{"formula": "orthorhombic GaNi₃La", "sg": "Imma, #74", "xc": "DFT-r2SCAN", "unscreened Drude plasma frequency ħω_p [eV]": 2.62, "lowest of the three principal unscreened plasma energies [eV]": 2.35, "lowest plasmon energy [eV]": 12.50, "plasmonic quality factor −ε1/ε2 at 633 nm": 0.46, "solar absorptance at zero transmittance [%]": 38, "T_vis of a 10 nm film [%]": 25}
{"formula": "Ti2Rh3In2", "sg": "R-3m", "xc": "DFT-r2SCAN", "unscreened Drude plasma frequency ħω_p [eV]": 3.38, "lowest of the three principal unscreened plasma energies [eV]": 3.13, "lowest plasmon energy [eV]": 12.00, "solar absorptance at zero transmittance [%]": 48, "T_vis of a 10 nm film [%]": 23, "width of the hyperbolic region [eV]": 0.00}
{"formula": "tetragonal IrCoScSi₂", "sg": "I4̄m2, #119", "xc": "DFT-r2SCAN", "unscreened Drude plasma frequency ħω_p [eV]": 4.28, "lowest of the three principal unscreened plasma energies [eV]": 3.70, "lowest plasmon energy [eV]": 18.80, "plasmonic quality factor −ε1/ε2 at 633 nm": 0.21, "solar absorptance at zero transmittance [%]": 45, "T_vis of a 10 nm film [%]": 35}
{"formula": "monoclinic Al₅Cu₄Ni", "sg": "C2/m, #12", "xc": "DFT-r2SCAN", "unscreened Drude plasma frequency ħω_p [eV]": 6.61, "lowest of the three principal unscreened plasma energies [eV]": 5.70, "lowest plasmon energy [eV]": 16.35, "solar absorptance at zero transmittance [%]": 36, "T_vis of a 10 nm film [%]": 25, "width of the hyperbolic region [eV]": 0.00}
{"formula": "MnAgAuZn", "sg": "F-43m", "xc": "DFT-r2SCAN", "unscreened Drude plasma frequency ħω_p [eV]": 7.73, "plasmonic quality factor −ε1/ε2 at 633 nm": 2.6, "solar absorptance at zero transmittance [%]": 23, "T_vis of a 10 nm film [%]": 56, "average interband dielectric loss factor ε″ over the 800–2500 nm band": 21}
{"formula": "monoclinic Ni₇Ti₃P₄", "sg": "C2/m, #12", "xc": "DFT-r2SCAN", "unscreened Drude plasma frequency ħω_p [eV]": 2.08, "lowest of the three principal unscreened plasma energies [eV]": 1.78, "lowest plasmon energy [eV]": 20.66, "solar absorptance at zero transmittance [%]": 45, "T_vis of a 10 nm film [%]": 21, "width of the hyperbolic region [eV]": 0.00}
{"formula": "rhombohedral Sc₈Si₃AsTe₄", "sg": "R3̄m, #166", "xc": "DFT-r2SCAN", "unscreened Drude plasma frequency ħω_p [eV]": 2.75, "lowest of the three principal unscreened plasma energies [eV]": 2.43, "lowest plasmon energy [eV]": 0.62, "width Δ(ħω) of the transparency band above the plasmon [eV]": 0.00, "solar absorptance at zero transmittance [%]": 58, "T_vis of a 10 nm film [%]": 37}
{"formula": "orthorhombic GaZnHf₂", "sg": "Amm2, #38", "xc": "DFT-r2SCAN", "unscreened Drude plasma frequency ħω_p [eV]": 4.91, "lowest of the three principal unscreened plasma energies [eV]": 3.98, "lowest plasmon energy [eV]": 16.67, "solar absorptance at zero transmittance [%]": 47, "T_vis of a 10 nm film [%]": 37, "width of the hyperbolic region [eV]": 0.00}
{"formula": "orthorhombic Cu₂Ir₂Ca₃Si₄", "sg": "Immm, #71", "xc": "DFT-r2SCAN", "unscreened Drude plasma frequency ħω_p [eV]": 3.42, "lowest of the three principal unscreened plasma energies [eV]": 1.87, "lowest plasmon energy [eV]": 16.60, "solar absorptance at zero transmittance [%]": 47, "T_vis of a 10 nm film [%]": 33, "width of the hyperbolic region [eV]": 0.04}
{"formula": "tetragonal Al₉HfLi₂", "sg": "P4/mmm, #123", "xc": "DFT-r2SCAN", "unscreened Drude plasma frequency ħω_p [eV]": 5.59, "lowest of the three principal unscreened plasma energies [eV]": 4.58, "lowest plasmon energy [eV]": 15.58, "plasmonic quality factor −ε1/ε2 at 633 nm": 0.31, "solar absorptance at zero transmittance [%]": 30, "T_vis of a 10 nm film [%]": 10}
{"formula": "orthorhombic Rh₄Sr₃Ge₄", "sg": "Immm, #71", "xc": "DFT-r2SCAN", "unscreened Drude plasma frequency ħω_p [eV]": 3.12, "lowest of the three principal unscreened plasma energies [eV]": 1.94, "lowest plasmon energy [eV]": 13.86, "plasmonic quality factor −ε1/ε2 at 633 nm": 0.17, "solar absorptance at zero transmittance [%]": 44, "T_vis of a 10 nm film [%]": 31}
{"formula": "Ni2RhGa3", "sg": "P4/mmm", "xc": "DFT-r2SCAN", "unscreened Drude plasma frequency ħω_p [eV]": 5.59, "lowest of the three principal unscreened plasma energies [eV]": 5.05, "lowest plasmon energy [eV]": 18.56, "plasmonic quality factor −ε1/ε2 at 633 nm": 0.03, "solar absorptance at zero transmittance [%]": 41, "T_vis of a 10 nm film [%]": 34}